We ran r2SCAN on orthorhombic Li₂Pd₂Ge (space group Immm, No. 71) (spin polarization neglected) and found that its V/N is 16 Å³ per atom.

When tetragonal Li₂ZnSiSe₄ (space group I4̄, No. 82) is calculated with r2SCANh, the V/N is 23 Å³ per atom.